* an O vacancy near the interface of amorphous SiO2 on β-Ga2O3(010), 0.8 Å into the β-Ga2O3 from interface 1, at a site bonded to 2 Ga + 1 Si: HSE06 (remark: one site in one model) integrated spin density in charge state 0 0.00 Bohr magnetons, shortest Si-Ga internuclear distance across the vacancy with the defect in charge state 0 2.50 angstrom
* thermal ALD of platinum films on Pt(111) from Pt(CH3)2(CO)2, with CH3CH2OH as the second reactant, doses: 10 Pa for 2 s then 100 Pa for 10 s, with 5 s purges: a mean-field microkinetic model on optB88-vdW//rev-vdW-DF2 (worse than guessing on published processes) (remark: this model missed its lab check; the model has no sink for the precursor's carbon, so any that stays limits growth; no growth of Pt, with solid C favoured; that may be false, as this functional puts deposition too far uphill) net GPC (Pt, 100 °C) 0.083 atoms/nm²
* amorphous In-Ga-O with In:Ga = 1:2, O atom (bonded to 2 In and 1 Ga; 2.98 Å from the defect) at an O vacancy (charge +2; the missing O was bonded to 1 In and 2 Ga; nearest metals Ga at 1.7 Å, Ga at 2.0 Å, In at 2.5 Å, Ga at 3.0 Å and Ga at 3.0 Å): LAK on r2SCAN geometries (remark: such values missed their lab check; a learned potential made the glass) ¹⁷O quadrupole coupling constant (C_Q) 4.68 MHz
* wurtzite ZnS with Cd on 33.3% of the cation sites, stress-free, one quasi-random Zn32Cd16S48 cell: r2SCAN+rVV10 (remark: not checked against measurements) c-axis longitudinal speed of sound under open-circuit conditions 5.42 km/s
* ferroelectric orthorhombic hafnium(IV) oxide, pair made of scandium at the hafnium position and tantalum at the hafnium position, lowest-energy structure taken separately for each charge: DD-r2SCAN (remark: not checked against measurements) Ω_rel for q = -1 with EF at the valence-band maximum -0.1 Å^3, relaxation volume of the defect with charge -1, electron chemical potential at the CBM -1.9 Å^3
* inward migration of atomic nitrogen at the (110) surface of copper, 1.8 nitrogen atoms nm⁻², surface to subsurface (depth ≤ 2.15 Å), most stable site in each region: rev-vdW-DF2 + harmonic transition-state theory (remark: this method missed its lab check) log₁₀(k/s⁻¹) at 200 °C 6.1, log₁₀(k/s⁻¹) at 300 °C 7.3, log₁₀(k/s⁻¹) at 400 °C 8.1
* CH2CHCH2 on Si-terminated NiSi2(111) with 7.8 preadsorbed Si atoms per nm², supercell area of 1.15 nm²: r2SCAN+rVV10//rev-vdW-DF2 (remark: the same calculation in rev-vdW-DF2 missed its lab check on clean surfaces; the surface itself rearranges) reaction energy of formation from gaseous CH4 and gaseous H2 1.72 eV, change in adsorbate binding energy from the clean surface (positive = weakened, negative = strengthened) -0.69 eV
* diamond cubic Si (Fd-3m), Au on Si's site next to Se on Si's site, charge 0, spin 1/2, about Cs symmetry, nucleus: Se with 3 Si at 2.42 Å and 1 Au at 2.76 Å, part of the defect, 2.76 Å from the atom with the most spin: r2SCAN on HSE06 geometries (remark: sensitive to the k-mesh; rough, as it's sensitive to the k-mesh; the isotropic part lacks core polarization; in a test radical the isotropic part was over 25% off the all-electron value) selenium-77 isotropic hfcc -4.55 MHz, ⁷⁷Se anisotropic HFCC A_dip (A∥ = A_iso + 2A_dip) 2.11 MHz